Calculated properties

Q: What does PBEsol give for a 4-atom Zn cluster on θ-TaN(0001) with a full layer of NH in the sites of the next N (minimum-energy surface-parallel geometry) (remark: an idealized termination)?
A: The closest Zn···Zn contact within the cluster is 2.60 Å, the min. distance to a surface hydrogen atom is 2.45 Å, the sum of the Bader charges of the cluster atoms is 0.06 e, the net spin magnetization of the cluster by Hirshfeld partitioning is 0.0 Bohr magnetons and the adhesion energy relative to the free cluster frozen in its supported geometry (positive = bound) is 0.61 eV.